Calculated properties

At the CCSD(T)//PBE0-D3(BJ) level, the gas-phase reaction HfCl2(NH2)2 → HfCl2(NH2) + NH2 (remark: not checked against measurements) shows a bond dissociation enthalpy, ΔH_298 of 442.5 kJ mol⁻¹.
According to r²SCAN-D4//PBE0-D3(BJ), the gas-phase reaction GeCl2(OMe2) → GeCl2 + Me2O (remark: not checked against measurements) has a bond dissociation enthalpy, ΔH_298 of 64.6 kJ mol⁻¹.
According to ωB97M(2)//PBE0-D3(BJ), the gas-phase reaction Mo(NMe2)4 → Mo(NMe2)3 + NMe2 (remark: not checked against measurements) has a bond dissociation enthalpy, ΔH_298 of 315.8 kJ mol⁻¹.
According to CCSD(T)//PBE0-D3(BJ), the gas-phase reaction Mo(CO)5(thf) → Mo(CO)5 + THF (thf: tetrahydrofuran) has a bond dissociation enthalpy, ΔH_298 of 111.3 kJ mol⁻¹.
According to ωB97M-V//PBE0-D3(BJ), the gas-phase reaction LaCp2(NCO) → LaCp2 + NCO (remark: not checked against measurements) has a bond dissociation enthalpy, ΔH_298 of 519.4 kJ mol⁻¹, a reaction Gibbs free energy at 298 K and 1 bar of 480 kJ mol⁻¹, a reaction Gibbs free energy at 500 K and 1 bar of 450 kJ mol⁻¹ and a reaction Gibbs free energy at 700 K and 1 bar of 420 kJ mol⁻¹.
At the PBE0-D3(BJ) level, the gas-phase reaction WO2I2 → WO2I + I shows a bond dissociation enthalpy, ΔH_298 of 311.1 kJ mol⁻¹ and an entropy of reaction at 298 K and 1 bar of 148 J/(mol K).
According to ωB97M(2)//PBE0-D3(BJ), the gas-phase reaction BMeCl2 → BMeCl + Cl (remark: not checked against measurements) has a bond dissociation enthalpy, ΔH_298 of 510.3 kJ mol⁻¹.
According to r²SCAN-D4//PBE0-D3(BJ), the gas-phase reaction Ga(OH) → Ga + OH (remark: not checked against measurements) has a bond dissociation enthalpy, ΔH_298 of 450.2 kJ mol⁻¹.
At the PBE0-D3(BJ) level, the gas-phase reaction V(NtBu)(OtBu)3 → V(NtBu)(OtBu)2 + OtBu (remark: not checked against measurements) shows a bond dissociation enthalpy, ΔH_298 of 339.5 kJ mol⁻¹ and an entropy of reaction at 298 K and 1 bar of 227 J/(mol K).
At the PBE0-D3(BJ) level, the gas-phase reaction CoCp(chd) → Co(chd) + Cp (chd: 1,3-cyclohexadiene) (remark: not checked against measurements; a ground state's spin is unsure) shows a bond dissociation enthalpy, ΔH_298 of 393.5 kJ mol⁻¹ and an entropy of reaction at 298 K and 1 bar of 219 J/(mol K).
At the ωB97M(2)//PBE0-D3(BJ) level, the gas-phase reaction Zr(MeCp)I3 → Zr(MeCp)I2 + I (remark: not checked against measurements) shows a bond dissociation enthalpy, ΔH_298 of 319.1 kJ mol⁻¹.
According to ωB97M-V//PBE0-D3(BJ), the gas-phase reaction InH2(NEtMe) → InH2 + NEtMe (remark: not checked against measurements) has a bond dissociation enthalpy, ΔH_298 of 264.7 kJ mol⁻¹, a reaction Gibbs free energy at 298 K and 1 bar of 212 kJ mol⁻¹, a reaction Gibbs free energy at 500 K and 1 bar of 176 kJ mol⁻¹ and a reaction Gibbs free energy at 700 K and 1 bar of 142 kJ mol⁻¹.
According to ωB97M-V//PBE0-D3(BJ), the gas-phase reaction TiCp2(NEtMe)2 → TiCp2(NEtMe) + NEtMe (remark: not checked against measurements) has a bond dissociation enthalpy, ΔH_298 of 164.2 kJ mol⁻¹, a reaction Gibbs free energy at 298 K and 1 bar of 96 kJ mol⁻¹, a reaction Gibbs free energy at 500 K and 1 bar of 50 kJ mol⁻¹ and a reaction Gibbs free energy at 700 K and 1 bar of 6 kJ mol⁻¹.
At the r²SCAN-D4//PBE0-D3(BJ) level, the gas-phase reaction MgCl(OH) → MgCl + OH (remark: not checked against measurements) shows a bond dissociation enthalpy, ΔH_298 of 432.9 kJ mol⁻¹.
At the r²SCAN-D4//PBE0-D3(BJ) level, the gas-phase reaction Cr(C2Me2)(CO)5 → Cr(CO)5 + butyne (C2Me2: 2-butyne, butyne: 2-butyne) (remark: this method missed its lab check) shows a bond dissociation enthalpy, ΔH_298 of 105.5 kJ mol⁻¹.
At the PBE0-D3(BJ) level, the gas-phase reaction Ti(MeCp)(NMe2)3 → Ti(MeCp)(NMe2)2 + NMe2 (remark: not checked against measurements) shows a bond dissociation enthalpy, ΔH_298 of 258.4 kJ mol⁻¹ and an entropy of reaction at 298 K and 1 bar of 203 J/(mol K).
At the ωB97M-V//PBE0-D3(BJ) level, the gas-phase reaction InF3(NCMe) → InF3 + MeCN (NCMe: acetonitrile) (remark: this method missed its lab check) shows a bond dissociation enthalpy, ΔH_298 of 105.8 kJ mol⁻¹, a reaction Gibbs free energy at 298 K and 1 bar of 69 kJ mol⁻¹, a reaction Gibbs free energy at 500 K and 1 bar of 41 kJ mol⁻¹ and a reaction Gibbs free energy at 700 K and 1 bar of 13 kJ mol⁻¹.
According to r²SCAN-D4//PBE0-D3(BJ), the gas-phase reaction ZnFCl → ZnCl + F has a bond dissociation enthalpy, ΔH_298 of 498.4 kJ mol⁻¹.
At the CCSD(T)//PBE0-D3(BJ) level, the gas-phase reaction Rh(Me-amd)(CO)2 → Rh(CO)2 + Me-amd (Me-amd: N,N'-dimethylacetamidinato) (remark: not checked against measurements; the program warned about an electronic state) shows a bond dissociation enthalpy, ΔH_298 of 414.1 kJ mol⁻¹.
According to PBE0-D3(BJ), the gas-phase reaction AsH2(OtBu) → AsH2 + OtBu (remark: not checked against measurements) has a bond dissociation enthalpy, ΔH_298 of 261.2 kJ mol⁻¹ and an entropy of reaction at 298 K and 1 bar of 166 J/(mol K).
At the ωB97M-V//PBE0-D3(BJ) level, the gas-phase reaction AlCl3(NH2Me) → AlCl3 + MeNH2 (remark: this method missed its lab check) shows a bond dissociation enthalpy, ΔH_298 of 173.1 kJ mol⁻¹, a reaction Gibbs free energy at 298 K and 1 bar of 127 kJ mol⁻¹, a reaction Gibbs free energy at 500 K and 1 bar of 94 kJ mol⁻¹ and a reaction Gibbs free energy at 700 K and 1 bar of 62 kJ mol⁻¹.
At the PBE0-D3(BJ) level, the gas-phase reaction Hf(NEtMe)(OMe)3 → Hf(NEtMe)(OMe)2 + OMe (remark: not checked against measurements) shows a bond dissociation enthalpy, ΔH_298 of 463.1 kJ mol⁻¹ and an entropy of reaction at 298 K and 1 bar of 164 J/(mol K).
According to r²SCAN-D4//PBE0-D3(BJ), the gas-phase reaction Si(SiH3)(NMe2)3 → Si(NMe2)3 + SiH3 has a bond dissociation enthalpy, ΔH_298 of 295.9 kJ mol⁻¹.
At the CCSD(T)//PBE0-D3(BJ) level, the gas-phase reaction Zr(OMe)3(OiPr) → Zr(OMe)2(OiPr) + OMe (remark: not checked against measurements) shows a bond dissociation enthalpy, ΔH_298 of 472.7 kJ mol⁻¹.